1. Ga$_3$La$_2$Zn (Fmmm): DFT (r2SCAN) maximum ρλ over the transport axes 32.6 ×10⁻¹⁶ Ω m², degree of transport spin polarisation 18 %
2. Au$_7$Pd$_2$ (P$\bar{3}$1m): DFT (r2SCAN) maximum ρλ over the transport axes 10.7 ×10⁻¹⁶ Ω m²
3. CuPdTi$_4$ (P4/mmm): DFT (r2SCAN) maximum ρλ over the transport axes 28.6 ×10⁻¹⁶ Ω m²
4. In$_2$Ni$_8$Sb (C2/m): DFT (r2SCAN) maximum ρλ over the transport axes 10.8 ×10⁻¹⁶ Ω m²
5. Ca$_2$HfO$_6$Rh (P2$_1$/c): DFT (r2SCAN) maximum ρλ over the transport axes 517 ×10⁻¹⁶ Ω m², degree of transport spin polarisation -100 %
6. Ag$_3$Al$_4$Y$_2$Zn (P$\bar{4}$m2): DFT (r2SCAN) maximum ρλ over the transport axes 16.2 ×10⁻¹⁶ Ω m²
7. La2Ru4Ge3P (P4mm): DFT (r2SCAN) maximum ρλ over the transport axes 23.8 ×10⁻¹⁶ Ω m²
8. CoPSc (P2$_1$/m): DFT (r2SCAN) maximum ρλ over the transport axes 68.8 ×10⁻¹⁶ Ω m², degree of transport spin polarisation 16 %